1. loss of a neutral La atom from gaseous LaO⁺ to give O⁺: ωB97M-V//ωB97X-D3(BJ) (remark: not checked against measurements; includes a large, rough spin-orbit shift; an atom's spin-orbit lowering may be too small) dissociation energy at 0 K 16.39 eV
2. gas-phase reaction CoBr(CO)2⁻ → CoBr(CO)⁻ + CO: ωB97M-V//ωB97X-D3(BJ) (remark: not checked against measurements; unsure, as CCSD(T) disagrees; spin-contaminated) dissociation energy at 0 K 0.76 eV
3. gas-phase dissociation nBuSH⁻ (in loosely held pieces) → CH3CH2CH2CH2S⁻ + H, parent molecule: 1-butanethiol: ωB97M-V//ωB97X-D3(BJ) (remark: not checked against measurements; the ion is at best metastable) dissociation energy at 0 K 1.12 eV
4. gas-phase dissociation Zr(MeCp)2(OMe)⁻ → Zr(MeCp)(OMe) + MeCp⁻: ωB97M-V//ωB97X-D3(BJ) (remark: not checked against measurements; more diffuse functions might bind the anion more) dissociation energy at 0 K 2.97 eV